Computed values

Calculations on gaseous Ir(EtCp)(C2H4) (name: (ethylcyclopentadienyl)(ethylene)iridium) with G0W0@ωB97X-D3(BJ)//ωB97X-D3(BJ) (remark: not checked against measurements) yield a BE of occupied level 7 (levels counted from the highest, degeneracies grouped) of 12.5 eV, a BE of occupied level 8 (levels counted from the highest, degeneracies grouped) of 12.8 eV, a BE of occupied level 9 (levels counted from the highest, degeneracies grouped) of 13.4 eV, a BE of occupied level 10 (levels counted from the highest, degeneracies grouped) of 13.5 eV, a BE of occupied level 11 (levels counted from the highest, degeneracies grouped) of 14.0 eV and a BE of occupied level 12 (levels counted from the highest, degeneracies grouped) of 14.4 eV.
With G0W0@ωB97X-D3(BJ)//ωB97X-D3(BJ), we obtain for gaseous HfCl3(O2CH) (name: trichloro(formato)hafnium) (remark: not checked against measurements) a BE of occupied level 7 (levels counted from the highest, degeneracies grouped) of 13.4 eV, a BE of occupied level 8 (levels counted from the highest, degeneracies grouped) of 13.5 eV, a BE of occupied level 9 (levels counted from the highest, degeneracies grouped) of 14.3 eV, a BE of occupied level 10 (levels counted from the highest, degeneracies grouped) of 16.9 eV, a BE of occupied level 11 (levels counted from the highest, degeneracies grouped) of 17.8 eV and a BE of occupied level 12 (levels counted from the highest, degeneracies grouped) of 18.5 eV.
With G0W0@ωB97X-D3(BJ)//ωB97X-D3(BJ), we obtain for gaseous Fe(dmbd)(CO)2 (name: dicarbonyl(2,3-dimethylbutadiene)iron) (remark: not checked against measurements; a ground state's spin is unsure) a BE of occupied level 7 (levels counted from the highest, degeneracies grouped) of 9.1 eV, a BE of occupied level 8 (levels counted from the highest, degeneracies grouped) of 9.2 eV, a BE of occupied level 9 (levels counted from the highest, degeneracies grouped) of 10.1 eV, a BE of occupied level 10 (levels counted from the highest, degeneracies grouped) of 10.9 eV, a BE of occupied level 11 (levels counted from the highest, degeneracies grouped) of 11.1 eV and a BE of occupied level 12 (levels counted from the highest, degeneracies grouped) of 12.5 eV.
Calculations on gaseous CClBr2I (name: dibromochloroiodomethane) with G0W0@ωB97X-D3(BJ)//ωB97X-D3(BJ) yield a BE of occupied level 7 (levels counted from the highest, degeneracies grouped) of 15.4 eV, a BE of occupied level 8 (levels counted from the highest, degeneracies grouped) of 15.7 eV and a BE of occupied level 9 (levels counted from the highest, degeneracies grouped) of 19.4 eV.